crystal	symmetry	method	result
GdFe4P12	Im-3	r2SCAN	energy of formation -0.54 eV/atom
ZnOsCoV	P4/nmm, no. 129	r2SCAN	largest atomic moment 1.25 μB; magnetisation 0.00 T; size of the spin polarisation at Fermi level 0.0 %; lead of parallel spins over the best other order -35 meV per magnetic atom